A (011)-oriented surface of NiW2B2 [Immm] (spin polarization neglected) was studied in DFT (r2SCAN), where its surface energy equals 3.64 J/m².
Within DFT (r2SCAN), a (12-1)-oriented surface of TiMgNd2O6 [P2_1/m] is found to have a surface energy of 1.28 J/m².
A (110)-oriented surface of RuNiY2 [Fm-3m] was studied in DFT (r2SCAN), where its surface energy equals 1.50 J/m².
A (001)-oriented surface of RuLaGe [P4/nmm] was studied in r2SCAN+rVV10, where its surface energy equals 0.58 J/m².